DFT results

Compound	Space group	Case	Theory	Remark	Result
Sr6CdSn(BO3)6	R-3	at 600 K	DFT-r2SCAN	-	phonon frequency below which 50% of the heat is carried 48 cm-1; phonon frequency below which 90% of the heat is carried 130 cm-1
CuCdAlS3	Cm, #8	-	r²SCAN + SOC	The undoped crystal's own electrons and holes change the coefficient by 10 μV/K or more up to 10¹⁸ per cm³ at 900 K, and the second set's often at heavier doping and lower temperature too. Those values hang on the gap, and on giving electrons and holes the same relaxation time. r2SCAN usually makes a gap too narrow. HSE06 gives these bands a gap of 1.93 eV	σ/τ (undoped, best-conducting axis, 600 K) 0.00029 ×10¹⁸ per Ω m s; σ/τ (undoped, best-conducting axis, 900 K) 0.016 ×10¹⁸ per Ω m s; σ/τ (no doping, second principal direction, T = 600 K) 0.00019 ×10¹⁸ per Ω m s; σ/τ (no doping, second principal direction, T = 900 K) 0.010 ×10¹⁸ per Ω m s; σ/τ (no doping, third principal direction, T = 600 K) 0.00018 ×10¹⁸ per Ω m s; σ/τ (no doping, third principal direction, T = 900 K) 0.0096 ×10¹⁸ per Ω m s